Calculated properties

| Formula | Space group | System | Functional | Computed E_gap [eV] |
|---|---|---|---|---|
| WGe2(101) | I4/mmm | 12.3 Å film | HSE06 | 0.00 |